Computed values

Task: estimate the DD-PBE0 on HSE06 geometries result for a nearest-neighbor Zn_{Si}–Sb_{Si} pair in Si (charge 0, spin 1/2, about Cs symmetry, nucleus: Sb with 3 Si at 2.54 Å and 1 Zn at 2.57 Å, part of the defect, 3.91 Å from the atom with the most spin) (remark: probably depends on the cell's size; the isotropic part lacks core polarization).
Answer: A_iso(¹²¹Sb) -43.5 MHz and ¹²¹Sb dipolar hyperfine coupling T (A∥ = a_iso + 2T) 5.46 MHz